Computed values

vdW-DF3-opt1 gives V5Te2 in I4/mmm (cell parameters taken from V5Se2) a density of states within about 0.2 eV of the Fermi level of 0.893 states/eV per atom.

vdW-DF2 predicts that Hf3IrAu2Al3 in P-62m (at 12 GPa) has a density of states within about 0.2 eV of the Fermi level of 0.485 states/eV per atom.